Calculated properties

crystal, symmetry, theory, calculated minimum direct band gap [eV]
ordered NaPt₂Se₀.₅S₂.₅, Cm, HSE06 hybrid DFT, 1.919